First-principles data

- CoAgAl in I4mm, #107, +1.6% axial strain in the [001] direction: PET-OMAD-S (machine-learned potential) energy relative to the unstrained cell 0.725 meV/atom, uniaxial stress, positive in tension 1.077 GPa
- Sc2V2GeSi in P4mm, #99, -1% axial strain in the [100] direction: PET-OMat-S (machine-learned potential) energy relative to the unstrained cell -0.118 meV/atom, uniaxial stress, positive in tension 0.177 GPa